Calculations on C_i in orthorhombic antimony selenide (using elemental reference phases for the atomic chemical potentials) with r2SCAN+rVV10 with HSE06 band edges (remark: a lower state may be missing; not checked against measurements) yield an E_form (E_F at midgap) of 3.18 eV and a defect charge state q (E_F at midgap) of -2 e.
With r2SCAN + T-matrix, we obtain for Al_Sn in rutile tin dioxide (space group P42/mnm) (charge state q = 0, spin S = 1/2) (remark: not checked against measurements; leaves out scattering by the defect's spin or reorientation; sensitive to a small gap between the defect's levels) a lowest resonant phonon-scattering frequency, sharp or broad, from the scattering phase shifts of 2.8 THz.
Calculations on a short-circuited RhAl(110)/HfO2(001)/RhAl(110) capacitor with a ferroelectric Pca2_1 film (8 cation planes thick, CsCl-type RhAl strained to fit the film, abrupt single-domain model, polarization counted from cubic fluorite, polarized from bottom to top, with one O moved from the film's outermost layer into the electrode at the top interface, one per 79 Å², neutral cell) with PBEsol on r2SCAN+rVV10 geometries (remark: the same calculation in r2SCAN+rVV10 missed its lab check; an electrode reconstructed) yield an energy to transfer that O atom into the electrode of 2.81 eV.
With DD-PBE0 on HSE06 geometries, we obtain for the Cl_O–V_O complex in monoclinic zirconia (charge 0, spin 1/2, on the O site with 3 Zr at a mean 2.09 Å and the O site with 3 Zr at a mean 2.09 Å, about C1 symmetry, nucleus: Cl with 4 Zr at 2.42 to 3.11 Å and 2 O at 2.69 to 2.71 Å, part of the defect, 2.42 Å from the atom with the most spin) a quadrupolar coupling constant C_Q of chlorine-35 of 11.1 MHz and a Voronoi spin population of the atom of 0.034 electrons.
With HSE, we obtain for C on N's site in h-BN (space group P63/mmc) (net spin 0 μB at charge +1 and 1 μB at charge 0) (remark: such values missed their lab check) a relaxation energy in charge state +1, from the equilibrium geometry of charge state 0 of 0.22 eV, a dimensionless Huang–Rhys coupling constant S for the defect relaxing in charge state +1 from its charge 0 geometry of 2.3, an effective vibrational energy ħΩ of the charge +1 state along the +1/0 configuration coordinate of 60 meV, a relaxation energy in charge state 0, from the equilibrium geometry of charge state +1 of 0.24 eV, a dimensionless Huang–Rhys coupling constant S for the defect relaxing in charge state 0 from its charge +1 geometry of 2.5 and an effective vibrational energy ħΩ of the charge 0 state along the +1/0 configuration coordinate of 65 meV.
With HSE06-D3(BJ)//r2SCAN+rVV10, we obtain for the reaction Al(OiPr)3* + 3 H* (on O) → Al vacancy holding 3 H + Al(OiPr)3(g) at a top Al atom (originally bonded to 3 O) on pristine α-Al2O3(0001) (periodic surface cell, 1.37 nm² in area) (remark: not checked against measurements) a desorption energy (E_des) of the etch product of 7.87 eV.
Calculations on hydroxylated bixbyite Y2O3(111) with a bridging OH coverage of 3.1 per nm², in which 1.0 OH per nm² have been replaced by Br (periodic surface cell, 1.94 nm² in area) with HSE06//r2SCAN+rVV10 yield a vacuum potential energy step change from the unmodified surface, relative to the deep-slab potential of 0.80 eV.
With r2SCAN+rVV10, we obtain for antipolar orthorhombic HfO2 (space group Pbca) doped with Y on 12.5% of cation sites and compensating vacancies on 3.12% of O sites, dopants filling successive adjacent cation planes stacked along the polar-phase c axis (σ = 0, Hf28Y4O62 supercell) (remark: not checked against measurements) a computed band-gap energy (counting any defect levels) of 4.5 eV.
With LAK on r2SCAN geometries, we obtain for GaSb (space group F-43m) doped with 2.7×10²⁰ cm⁻³ Ge occupying 1.56% of the Sb sublattice (ordered neutral dopants, r2SCAN+rVV10 lattice parameters of the pristine host, spin-orbit coupling neglected) (remark: the same calculation in HSE06 missed its lab check) a computed band gap change of the undoped host at the same hole concentration in a jellium background of -0.003 eV, an increase in the optical gap ΔE_g,opt (undoped host, equal hole density in jellium) of 0.317 eV, a conductivity effective mass of the undoped host with an equal hole concentration in jellium of 0.311 mₑ and an unscreened ħω_p (undoped host, same hole concentration in jellium) of 1.10 eV.
With r2SCAN+rVV10 on rev-vdW-DF2 geometries, we obtain for an ordered monolayer of the carboxylic acid C12H22O2 (R-COOH → RCOO* + H*, R = undec-10-enyl, H* on a surface anion) on bare monoclinic HfO2(001) substrate (2.53 molecules/nm², 2 per cell) (remark: this kind of calculation missed its lab check; such changes were mostly too negative; the surface may rebuild to a lower form; includes a rearrangement of the surface) a ΔΦ (vacuum level shift, no band bending) of -1.49 eV.
Calculations on SiH3N(CH3)2* scission to SiH2N(CH3)2* + H* on Si-terminated PtSi (011) (axis convention b < a < c) precovered by 5.1 F nm⁻² (slab area 1.58 × 10⁻¹⁴ cm² per cell) with rev-vdW-DF2 (remark: the surface itself rearranges; the layer rearranges into a higher form than its reference, and a lower one may exist; DFT didn't follow the whole path) yield a transition-state Si–H bond length for the bond being broken of 2.23 Å, an abs(ν_imag) at the TS, rigid slab of 222 cm^-1, a q_Bader(ads) at the TS of 0.44 e and a ΔZPE‡ (forward) of 0.00 eV.
With r2SCAN ΔSCF, we obtain for As on B's site next to a vacancy of B in cubic BAs (space group F-43m) (charge -1, atom: As with 4 As at 2.37 to 2.40 Å, part of the defect) (remark: such values missed their lab check; one k-point can split like atoms by about 0.3 eV; less sure, as charge may have moved towards the hole) an As 3d core-level binding energy shift from the defect-free crystal of 0.04 eV and a core-hole screening component of the arsenic 3d XPS chemical shift vs. the defect-free crystal of -0.43 eV.